Simulation summary

crystal	symmetry	case	method	remark	result
Ta₃In	Pm3̄n	Cd_{In}, 1 in 8	PBEsol	-	density of states within about 0.4 eV of the Fermi level 1.224 states/eV per atom
Li₂UTe₃(010) surface	C2/m	19.1 Å film	PBEsol	-	surface energy 0.85 J/m²
MoPt5	P-62m	(10-10) surface, 8.3 Å film	PBEsol	-	work function 5.42 eV
TiRuPtAl(110) surface	P4mm	11.1 Å film	PBEsol	-	work function 4.60 eV
Zn4SSe3	Cm	(010) surface, 5.9 Å film	r²SCAN+D4+SOC	doubtful: it includes the strain energy of another functional's geometry	surface energy 0.57 J/m²
Mg4La5Al	P4/mmm	(110) surface, 5.5 Å film	PBEsol	-	surface energy 0.92 J/m²
Zr₂Pd₉Ge	P4/mmm	Zr_{Pd}⁰ (site 4 of 4), 24-atom cell, from the pure elements	rev-vdW-DF2	doubtful: it includes the strain energy of another functional's geometry	defect formation energy 0.49 eV
Ti₂TaSi₄Ge₂	C2	-	r²SCAN+D3(BJ)	-	energy of formation -0.50 eV per atom
Al₃GaN₂PSb	Amm2	-	HSE06	-	calculated band gap 0.00 eV
Hg2GeSiP4	I-4	Te substituting for P, 1 in 20	HSE06	doubtful	substitution energy 1.37 eV
Ga₃N₂As	P6₃mc	Mn_{Ga} (next to 4 N), 1 in 24	LDA	doubtful: the moment doesn't fit the electron count, so bands are partly filled on this k-mesh	net spin moment of the cell 4.425 μB; largest spin moment on one atom 4.046 μB
cadmium diphosphate	P1̄	V_{P}⁰ (site 1 of 2), 44-atom cell, from the pure elements	N12	doubtful: it includes the strain energy of another functional's geometry	defect formation energy 11.00 eV
TiRh₄ZnInGa	I4̄m2	-	r²SCAN	-	energy of formation -0.71 eV per atom
L12 VRh₃	-	Ag_{Rh}, 1 in 24	MACE-MPA-0 (machine-learned potential)	-	substitution energy 1.47 eV
Ni₄In₆BiSb	Amm2	-	LDA	-	density of states within about 0.4 eV of the Fermi level 0.488 states/eV per atom
Ti3In	Pm-3m	(111) surface, 4.7 Å film	HSE06	-	calculated band gap 0.00 eV